First-principles data

Crystal & Space group & Functional & Result \\
\hline
FePa$_2$GeO$_8$ & Cmmm & r2SCAN+U & computed least direct gap 2.49 eV; computed band gap with spin-orbit coupling 2.41 eV \\
Ru$_6$CuP$_4$ & P$\bar{6}$m2 & DFT (r2SCAN) & electrons per atom (filled shells, Ru 4d) 7.3; band centre from the Fermi level (filled shells, Ru 4d) -2.83 eV; electrons per atom (filled shells, Cu 3d) 9.8; band centre from the Fermi level (filled shells, Cu 3d) -2.28 eV; electrons per atom (filled shells, P 3p) 3.4; band centre from the Fermi level (filled shells, P 3p) -5.20 eV \\
Ti2TaV2B6 & Cmmm & DFT (r2SCAN) & field gradient Vzz (Ti) 1.19 ×10²¹ V/m²; field gradient's asymmetry (Ti) 0.20; quadrupole coupling size (Ti) 7.08 MHz; highest NQR line (Ti) 1.51 MHz; field gradient Vzz (Ta) 10.2 ×10²¹ V/m²; field gradient's asymmetry (Ta) 0.01 \\
NdSb & P4/mmm & r2SCAN+rVV10 & permittivity at 633 nm (ε1) 6.9; permittivity at 633 nm (ε2) 16 \\